DFT results

An O atom (bonded to 1 In, 1 Ga and 1 Zn; to 2 In, 1 Ga and 1 Zn without the defect; 3.84 Å from the defect) at interstitial H (charge +1; as a hydroxyl; nearest metals Ga at 2.4 Å, In at 2.7 Å, Ga at 2.8 Å, Zn at 2.9 Å and Ga at 2.9 Å) in underdense amorphous InGaZnO₄ of density 5.53 g/cm³ was studied in r2SCAN (remark: not checked against measurements; a learned potential made the glass; without the cell's charged background, about 0.2 eV higher per unit of positive charge; with the core hole its sign may differ), where its ΔE_B(O 1s, initial state) with respect to the pristine-film O average equals 0.19 eV and its O 1s binding energy shift in the initial-state approximation, relative to the same atom without the defect equals -0.14 eV.
Within r2SCAN, an O atom (neighbours Zn at 1.99 Å (which has 4 O), In at 2.05 Å (4 O), In at 2.12 Å (5 O), Zn at 2.12 Å (4 O); 3.0 Å from the defect) at an O vacancy (charge 0; the missing O was bonded to 1 In, 1 Ga and 1 Zn; nearest metals Ga at 1.6 Å, Zn at 1.6 Å, In at 2.0 Å, In at 3.5 Å and Ga at 3.6 Å) in amorphous In-Ga-Zn oxide (In:Ga:Zn = 2:1:2) (remark: not checked against measurements; a learned potential made the glass; with the core hole its sign may differ) is found to have a ΔE_B(O 1s, initial state) with respect to the pristine-film O average of -0.13 eV and an O 1s binding energy shift in the initial-state approximation, relative to the same atom without the defect of 0.14 eV.
Within r2SCAN, an O atom (bonded to 1 In and 3 Zn; to 1 In and 4 Zn without the defect; 2.85 Å from the defect) at an O vacancy holding one H (charge -1; as H on metal; the missing O was bonded to 1 In and 3 Zn; nearest metals Zn at 1.9 Å, Zn at 2.0 Å, Zn at 2.1 Å, In at 2.1 Å and Zn at 3.0 Å) in amorphous indium zinc oxide with an atomic In:Zn ratio of 1:3 (remark: not checked against measurements; a learned potential made the glass; it may ionize in a larger cell; metals trap two of the electrons, and in HSE06 such forms are almost never as stable as charge +1; without the cell's charged background, about 0.2 eV higher per unit of positive charge; with the core hole its sign may differ) is found to have a ΔE_B(O 1s, initial state) with respect to the pristine-film O average of 0.19 eV and an O 1s binding energy shift in the initial-state approximation, relative to the same atom without the defect of 0.26 eV.
Within r2SCAN, an O atom (bonded to 3 Ga; 3.32 Å from the defect) at an O vacancy holding one H (charge +1; as H on metal; the missing O was bonded to 2 Ga and 1 Zn; nearest metals Ga at 1.8 Å, Zn at 1.9 Å, Ga at 2.6 Å, Ga at 2.7 Å and Ga at 3.7 Å) in amorphous phase of In-Ga-Zn-O with 2:1:1 cation stoichiometry (remark: not checked against measurements; a learned potential made the glass; without the cell's charged background, about 0.2 eV higher per unit of positive charge; with the core hole its sign may differ) is found to have a ΔE_B(O 1s, initial state) with respect to the pristine-film O average of 0.56 eV and an O 1s binding energy shift in the initial-state approximation, relative to the same atom without the defect of 0.12 eV.
An O atom (bonded to 1 Ga and 3 Zn; 3.22 Å from the defect) at an O vacancy (charge 0; the missing O was bonded to 1 In, 1 Ga and 1 Zn; nearest metals Ga at 1.5 Å, Zn at 1.6 Å, In at 2.1 Å, In at 3.2 Å and In at 3.4 Å) in amorphous phase of In-Ga-Zn-O with 4:2:3 cation stoichiometry was studied in r2SCAN (remark: not checked against measurements; a learned potential made the glass; with the core hole its sign may differ), where its ΔE_B(O 1s, initial state) with respect to the pristine-film O average equals 0.29 eV and its O 1s binding energy shift in the initial-state approximation, relative to the same atom without the defect equals 0.04 eV.
An O atom (bonded to 1 In, 1 Ga and 1 Zn; 2.82 Å from the defect) at an O vacancy holding two H (charge 0; as two H on metals; the missing O was bonded to 2 In and 2 Zn; nearest metals Zn at 1.8 Å, In at 2.2 Å, In at 2.4 Å, Zn at 3.0 Å and Ga at 3.4 Å) in amorphous phase of In-Ga-Zn-O with 1:1:2 cation stoichiometry was studied in r2SCAN (remark: not checked against measurements; a learned potential made the glass; with the core hole its sign may differ), where its ΔE_B(O 1s, initial state) with respect to the pristine-film O average equals 0.33 eV and its O 1s binding energy shift in the initial-state approximation, relative to the same atom without the defect equals -0.03 eV.
Within r2SCAN, an O atom (bonded to 3 In; 3.07 Å from the defect) (the higher in shift of 2 such) at interstitial H (charge -1; as H on metal; nearest metals In at 1.9 Å, In at 2.0 Å, Ga at 3.0 Å, In at 3.1 Å and In at 3.4 Å) in amorphous In-Ga oxide (In:Ga = 3:1) (remark: not checked against measurements; a learned potential made the glass; usually not the lowest form at this charge; includes a lasting rearrangement of the glass; without the cell's charged background, about 0.2 eV higher per unit of positive charge; with the core hole its sign may differ) is found to have a ΔE_B(O 1s, initial state) with respect to the pristine-film O average of -0.07 eV and an O 1s binding energy shift in the initial-state approximation, relative to the same atom without the defect of 0.28 eV.
Within r2SCAN, an O atom (bonded to 3 Ga; 2.43 Å from the defect) at an O vacancy holding two H (charge 0; as two H on metals; the missing O was bonded to 4 Ga; nearest metals Ga at 1.8 Å, Ga at 2.1 Å, Ga at 2.2 Å, Ga at 2.3 Å and Ga at 3.2 Å) in amorphous form of Ga₂O₃ (remark: not checked against measurements; a learned potential made the glass; with the core hole its sign may differ) is found to have a ΔE_B(O 1s, initial state) with respect to the pristine-film O average of 0.19 eV and an O 1s binding energy shift in the initial-state approximation, relative to the same atom without the defect of 0.40 eV.